MoN (molybdenum mononitride) (space group P63/mmc), +3% (0001) biaxial strain by PET-OMat-S (machine-learned potential) -> strain energy 36.10 meV atom⁻¹, mean biaxial stress (tension positive) 17.98 GPa